Calculations on Ba2FeWO6 (I4/mmm) (temperature: 300) with hybrid DFT (HSE06) yield a share of the heat-carrying phonons' scattering that is by four-phonon collisions at 300 K by the Boltzmann equation in HSE06 of 6.5 % and a free path beyond which half of the heat is carried at 300 K by the Boltzmann equation in HSE06 of 11.3 nm.